According to r2SCAN, SrBa3O4 [Amm2, #38] (remark: doubtful: the cell and its end members may not have kept one structure) has a ΔE_mix vs. P42/mnm BaO and P42/mnm SrO of 7.492 meV per atom.
According to PBEsol, BaSrO2 [Cmmm] (remark: doubtful: the cell and its end members may not have kept one structure) has a ΔE_mix vs. P42/mnm BaO and P42/mnm SrO of 5.064 meV per atom.